First-principles data

## (110)-oriented Pd2Mo surface (space group Cmcm), 8.3 Å thick film
PBEsol results
surface energy γ: 3.00 J/m^2